First-principles data

clean (110) surface of tantalum, surface Ta atom (bonded to H and 10 Ta; level with the adsorbate-free surface's top heavy atom; one of 4 alike) beside reacted B2H6 (split into 2 × BH2 (on Ta) and 2 × H (on Ta)), adsorption density 0.81 nm⁻² by PBEsol ΔSCF on r2SCAN+rVV10 geometries (remark: its lab check passed, but had no case like this; other products may be lower) -> Ta 4f7/2 BE (vs. EF, one-point calibration to experiment) 21.99 eV, Ta 4f7/2 chemical shift referenced to the substrate's own Ta 4f7/2 line 0.42 eV